First-principles data

| compound | space group | case | functional | result | measured |
|---|---|---|---|---|---|
| AlMo2O8Rb | C2/m, No. 12 | - | r2SCAN | net moment 0.00 μB/atom | - |
| ThSiSe | I4/mmm | (001) surface | r2SCAN+rVV10 | surface energy 0.54 J/m2 | - |
| α-Ge | - | (100) surface | band alignment in G0W0 (on r2SCAN's bands) | electron affinity by G0W0 at the most stable face 4.29 eV | Ge (Fd-3m): electron affinity = 4.13 eV (300 K) |
| HfZr2 | Cmcm, No. 63 | - | r2SCAN | calculated band gap 0.00 eV | HfZr2 (phase not stated): band gap = 0 eV (a metal, no gap) |
| Al2(SeO3)3 | P63/m | - | r2SCAN | volume 13.2 Å³/atom | - |
| PtW | Pmma, No. 51 | - | PBE | net moment 0.00 μB/atom | - |
| Bi2CsF7 | Pmmn, No. 59 | - | G0W0 with the Bethe-Salpeter equation (from r2SCAN) | calculated optical gap by G0W0 and the Bethe-Salpeter equation 5.87 eV; energy of the lowest direct exciton by G0W0 and the Bethe-Salpeter equation 5.87 eV; calculated binding energy of the exciton that the optical gap counts 1.03 eV | - |
| ScAu2Ga | Fm-3m | (100) surface | r2SCAN+rVV10 | surface energy 1.63 J/m2 | - |
| H6Mg2Sr | P4/mmm, No. 123 | - | r2SCAN | density 2.07 g/cm³; energy above competing phases 2 meV/atom; cohesive energy 2.55 eV/atom | - |
| niobium-doped MoTe2 containing 10 mol% MoSe2, with a dopant concentration of 10^20.2 cm⁻³, after growth in 10^−0.5 bar of hydrogen at 800 °C and anion share 0.6 followed by annealing at 650 °C | - | - | VASP (PBEsol with hybrid band edges) | log10 of the holes per cm³ 19.64; acceptor level 0.114 eV; log10 of the solubility per cm³ 21.06; supersaturation -0.354 eV | - |
| BaPtHg | P4/nmm | (111) surface | r2SCAN | surface energy 0.46 J/m2 | - |
| GaInAs2 at +2% strain | - | - | HSE with spin-orbit coupling, exact exchange interpolated by composition | height of the lowest X or L valley 0.661 eV | - |
| Ag2Br4Zn | I-4, No. 82 | - | r2SCAN | density 4.84 g/cm³; cohesive energy 2.48 eV/atom | - |
| ReSeTe | F-43m, No. 216 | - | HSE06 | calculated band gap 0.63 eV | - |
| cadmium-doped InAs containing 47 mol% GaAs, with a dopant concentration of 10^18.55 cm⁻³, after growth in 10^−1 bar of hydrogen at 800 °C and anion share 0.2 followed by annealing at 400 °C | - | - | VASP (PBEsol) | log10 of the holes per cm³ 18.61; acceptor level 0.0203 eV; log10 of the compensating charge per cm³ 13.24; supersaturation -0.386 eV | - |
| AcN | P63mc, No. 186 | - | r2SCAN+rVV10 | bulk modulus 81 GPa; shear modulus 17 GPa; Young's modulus 47 GPa | - |